DFT results

HSEsol gives Ag2TeSe2S [Cmc21] a volume of 25.3 Å³/atom.